Ni<sub>3</sub>Al<sub>2</sub>ZnGa (C2/m) by SCAN (remark: doubtful: it includes the strain energy of another functional's geometry) → ΔH<sub>mix</sub> relative to Ni<sub>3</sub>Zn<sub>3</sub>Ga (R-3m) and Ni<sub>3</sub>Al<sub>3</sub>Ga (R-3m) -2.239 meV/atom